First-principles data

Compound & Symmetry & System & Theory & Spacing of the Mo-Mo neighbours stretched most by the load at 12.5% strain in tension [Å] & Spacing of the Mo-Mo neighbours stretched most by the load at 15% strain in tension [Å] & Spacing of the Mo-Mo neighbours stretched most by the load at 17.5% strain in tension [Å] & Spacing of the Mo-Mo neighbours stretched most by the load at 20% strain in tension [Å] & Spacing of the Mo-Mo neighbours stretched most by the load at 22.5% strain in tension [Å] & Spacing of the Mo-Mo neighbours stretched most by the load at 25% strain in tension [Å] \\
\hline
Mo & Im-3m & under a constant hydrostatic pressure of 8 GPa, in tension along [111], other stresses relaxed, stress and strain counted from the hydrostatic state & r²SCAN & 3.042 & 3.109 & 3.177 & 3.245 & 3.312 & 3.380 \\